First-principles data

[ωB97M-V/SMD//B3LYP-D4] aqueous oxidation of the Ge-H bond of GeH(GeH3)2-H (a cluster model of germanium) by H2O2 with HF, +3 explicit H2O, [preassociated etchant] = 1 M, one-step oxidation (remark: this method missed its lab check; probably too high, as this functional overestimates saddles with a long O-O bond): electronic energy of the transition state relative to the separated reactants (Ge-O forms, H-O forms, Ge-H breaks, O-O breaks and H transfer) = 102.9 kJ/mol